DFT results

crystal; space group; system; theory; remark; isotropic hyperfine coupling constant a_iso for ¹¹⁵In [MHz]; ¹¹⁵In dipolar hyperfine coupling T (A∥ = A_iso + 2T) [MHz]
bixbyite In2O3; -; pair made of an indium vacancy and a tin-for-indium substitution, charge -1, spin 1/2, on the In site with 6 O at a mean 2.18 Å and the In site with 6 O at a mean 2.19 Å, about C1 symmetry, nucleus: In with 6 O at 2.11 to 2.24 Å, 2.23 Å from the atom with the most spin; HSE; "this charge is never the stable one; the isotropic part lacks core polarization"; -143; 0.57
monoclinic GaInO4Zn; P2/m; selenium-for-oxygen substitution, Ga and Zn ordered in rows, charge +3, spin 1/2, on the O site with 1 Ga and 3 In at a mean 2.15 Å, about C1 symmetry, nucleus: In with 6 O at 2.14 to 2.22 Å, 4.19 Å from the atom with the most spin; PBEsol on HSE06 geometries; "this charge is never the stable one; the isotropic part lacks core polarization"; 83.3; 7.75
zinc-blende InP; F-43m; vacancy of P, charge 0, spin 1/2, about D2d symmetry, nucleus: In with 3 P at 2.57 to 2.65 Å, with the most spin, mean of 4 alike; r2SCAN on HSE06 geometries; "this charge is never the stable one; a mean over unlike nuclei or directions; the isotropic part lacks core polarization; in a test radical the isotropic part was over 25% off the all-electron value"; 944; 36.7
Si; -; pair made of a carbon interstitial defect and substitutional indium, charge 0, spin 1/2, about Cs symmetry, nucleus: In with 5 Si at 2.54 to 3.02 Å, part of the defect, 3.92 Å from the atom with the most spin; HSE; "sensitive to the k-mesh; rough, as it's sensitive to the k-mesh; the isotropic part lacks core polarization"; -3.04; 0.70